Calculated properties

With HSE06, we obtain for a substitutional Ru impurity at the Pd site (RuPd) in pyrite-type PdN<sub>2</sub> (1 in 16) a computed gap between filled and empty levels of 0.000 eV.
With PBEsol, we obtain for Si substituting for Bi in Sr2ZnNBi in P21/m (1 in 6) (remark: doubtful: it relaxed to a cell whose proportions differ from the given one's by over 8%) a computed gap between filled and empty levels of 0.000 eV.